## CsLiSO4 (#216)
B1WC results
calculated band gap: 7.04 eV

## CuInSSe (Cc)
LDA results
volume: 22.1 Å³ per atom

## WNb5C6 (#187)
LDA results
electronic DOS in a window of about ±0.4 eV centered on the Fermi energy: 0.678 states/eV per atom

## CaNi3B (#99)
AM05 results
formation energy from the elements: -0.21 eV per atom

## InGa2Al3Sb6 (#156), at 4 GPa
GGA-PBEsol results
lowest optical-branch frequency at the BZ center (negative for an imaginary mode): 23.23 cm^-1

## Mg2ZrS2O2 (#8)
GGA-PBEsol results
orientationally averaged effective hole mass (harmonic average): 0.647 m₀
Voigt–Reuss–Hill shear modulus: 30.76 GPa
Young's modulus (Voigt–Reuss–Hill average): 82.41 GPa
highest Γ-point phonon frequency of the simulation cell: 578.8 cm^-1
Mg2ZrO4–Mg2ZrS4 mixing energy (C2/m endmembers as reference): 76.29 meV/atom
VRH Poisson's ratio: 0.340

## Al6BP7 (#160)
r²SCAN results
formation energy from the elements: -0.58 eV per atom

## Pt10InGa (C2/m)
GGA-PBEsol results
volume: 15.2 Å³ per atom

## Zr2TaNbGe2 (#115)
HSE06 results
electronic DOS in a window of about ±0.2 eV centered on the Fermi energy: 0.292 states/eV per atom
Voigt–Reuss–Hill shear modulus: 77.94 GPa
Young's modulus (Voigt–Reuss–Hill average): 201.7 GPa
elastic stiffness c11: 222.3 GPa
elastic stiffness c12: 186.1 GPa
elastic stiffness c13: 78.64 GPa

## NbP2 (C2/m), +1% biaxial strain in the (001) plane
BLYP results
strain energy E_s: 2.659 meV/atom
mean biaxial stress (tension positive): 2.474 GPa

## SrIrRhSe6 (P312)
HSE06 results
electronic DOS in a window of about ±0.2 eV centered on the Fermi energy: 0.297 states/eV per atom
elastic stiffness c11: 125.9 GPa
elastic stiffness c12: 73.85 GPa
elastic stiffness c13: 55.91 GPa
elastic stiffness c33: 109.7 GPa
elastic stiffness c44: -2.11 GPa

## CuGaC4PN3 (#160)
r2SCAN+D3(BJ)-ATM results
remark: doubtful: the cell and its end members may not have kept one structure
CuGaC4N4–CuGaC4P4 mixing energy (P-43m endmembers as reference): -34.32 meV/atom